DFT results

Q: What does vdW-DF3-opt1 give for Sb_Sn in Y5Ga2Sn (space group Fmmm, #69) (substituted fraction x = 1/4)?
A: The electronic density of states near the Fermi level (within about 0.4 eV) is 1.066 states/eV per atom.

Q: What does DFT-r2SCAN give for Nb3Al2C (space group P4132, #213)?
A: The E_form is -0.58 eV per atom.

Task: estimate the optPBE-vdW result for HfTiMoNi(110) surface (space group P4mm, #99) (6.7 Å thick film).
Answer: work function Φ 4.40 eV

Task: estimate the r2SCAN+D3(BJ) result for the (11-20) surface of LaY4Se5 (space group R-3m) (4.0 Å film).
Answer: electronic density of states near the Fermi level (within about 0.2 eV) 0.807 states/eV per atom

Task: estimate the OFR2 result for Hf2NiP (space group P21/m).
Answer: electronic density of states near the Fermi level (within about 0.4 eV) 0.618 states/eV per atom

Q: What does DFT-HSE06 give for the (010) surface of Cd3Hg2S4Te (space group Imm2) (8.5 Å film)?
A: The calculated Eg^dir is 1.253 eV.

Q: What does DFT-HSE06 give for BaScAs(101) surface (space group P4/nmm, #129) (7.9 Å thick film)?
A: The work function Φ is 2.33 eV.

Task: estimate the SevenNet-l3i5 (machine-learned potential) result for H_N in Hf2ZrCN2 (space group C2/m, #12) (substituted fraction x = 1/10).
Answer: substitution energy 2.75 eV

Task: estimate the EV93 result for ordered PbSe0.75Te0.25 (space group Fmmm, #69).
Answer: calculated E_gap 0.67 eV

Task: estimate the MS0 result for HfVGe(001) surface (space group P4/nmm, #129) (14.4 Å thick film).
Answer: work function Φ 2.77 eV

Task: estimate the DFT-HSE06 result for cadmium polonide(110) surface (space group F-43m, #216) (9.5 Å thick film).
Answer: VBM depth below vacuum 5.30 eV

Q: What does DFT-PBEsol give for Bi_Sb in Ni3Sb (space group Pm-3n, #223) (substituted fraction x = 1/8)?
A: The electronic density of states near the Fermi level (within about 0.4 eV) is 1.152 states/eV per atom.

Q: What does N12 give for Mg3HfIn4 (space group C2/m)?
A: The electronic density of states near the Fermi level (within about 0.4 eV) is 0.470 states/eV per atom.

Q: What does DD-PBE0 give for K2PbMo2O8 (space group R-3m, #166)?
A: The calculated E_gap is 5.63 eV.

Task: estimate the DFT-r2SCAN result for Hg_Zn in K2ZnGe2O6 (space group C2221, #20) (substituted fraction x = 1/4).
Answer: substitution energy 3.09 eV

Task: estimate the DFT-r2SCAN result for Sc2ZrCo3 (space group P4/mmm, #123).
Answer: volume 15.9 Å³ per atom

Q: What does DFT-r2SCAN give for Bi substituting for Sn in UNi4Sn (space group F-43m) (1 in 4)?
A: The electronic density of states near the Fermi level (within about 0.4 eV) is 0.861 states/eV per atom, the spin polarization ratio near the Fermi energy is 55.26 %, the total magnetic moment per cell is 2.115 μB and the maximum site-projected spin moment is 1.934 μB.

Q: What does DFT-r2SCAN give for neutral H_i in Ti2RuZn (space group P4/mmm, #123) (simulation box of 32 atoms)?
A: The displacement d_max of the most displaced host atom is 0.252 angstrom.

Q: What does HISS give for AgNCO (space group P21/m)?
A: The calculated E_gap is 5.16 eV.

Q: What does HSE06+D3(BJ) give for VMoS2Se2 (space group Cm, #8)?
A: The maximum site-projected spin moment is 1.218 μB.

Q: What does DFT-HSE06 give for Ag2CuAl2(11-20) surface (space group R3m, #160) (4.3 Å thick film) (remark: doubtful: it includes the strain energy of another functional's geometry)?
A: The γ_surf is 1.05 J/m2.

Q: What does HSE12s+SOC give for a freestanding sheet of titanium ditelluride (space group P63mc, #186) (1 layer thick)?
A: The electronic density of states near the Fermi level (within about 0.2 eV) is 0.306 states/eV per atom.

Task: estimate the PBEsol+D3(BJ) result for a neutral Al vacancy (site 4 of 4) in In2Al4AsSb5 (space group P1) (24-atom cell, from the pure elements) (remark: doubtful).
Answer: formation energy E_f 1.89 eV

Task: estimate the DFT (LDA) result for the (111) surface of PdZn3 (space group Pm-3m) (6.6 Å film).
Answer: work function Φ 4.98 eV

Q: What does DFT-HSE06 give for W3OsS4 (space group P-1)?
A: The volume is 16.0 Å³ per atom.

Q: What does HSEsol give for neutral V_Cu (4-fold site) in SrCu7O12 (space group Im-3, #204) (simulation box of 40 atoms)?
A: The electronic density of states near the Fermi level (within about 0.4 eV) is 0.254 states/eV per atom.

Q: What does PET-MAD-S 1.6 (machine-learned potential) give for Li2Si3GeAs6 (space group P1)?
A: The S-wave velocity of the polycrystalline material is 2.683 km s⁻¹ and the Debye temperature from elastic wave velocities is 317.3 K.

Task: estimate the MACE-MPA-0 (machine-learned potential) result for a neutral Bi-on-Sr antisite (next to 6 Te) in Sr4BiTe3 (space group Pm-3m) (32-atom cell, from the pure elements).
Answer: formation energy E_f 3.13 eV

Q: What does BEEF-vdW give for Sr_Ba in BaTaSe3 (space group P63/mmc, #194) (substituted fraction x = 1/6)?
A: The electronic density of states near the Fermi level (within about 0.4 eV) is 0.425 states/eV per atom.

Q: What does DFT-r2SCAN give for Ta3Cr8Ga (space group P3m1, #156)?
A: The electronic density of states near the Fermi level (within about 0.4 eV) is 0.711 states/eV per atom.

Task: estimate the DFT (LDA) result for Ba2ScO4 (space group I4/mmm, #139) (remark: doubtful: it includes the strain energy of another functional's geometry).
Answer: E_form -3.15 eV per atom

Task: estimate the DFT-r2SCAN result for a sheet of Lu2CCl2 (space group R-3m) (2 layers).
Answer: EA 4.60 eV